Calculated properties

HSE06-D3(BJ)//r2SCAN+rVV10 run on clean (110)-oriented AlSb surface, neutral Si atom on Sb's site, cell cross-section 1.61 nm² parallel to the surface (remark: r2SCAN+rVV10 missed its lab check; its electronic state is in doubt) finished: ΔE_seg from layer 6 to the surface layer, negative when the atom prefers the surface layer = -0.29 eV, total-energy difference E_2nd layer − E_6th layer = -0.14 eV, ΔE_seg(L6→L3), negative for favourable segregation = 0.02 eV, ΔE_seg (L6 → L4), <0 favourable = -0.04 eV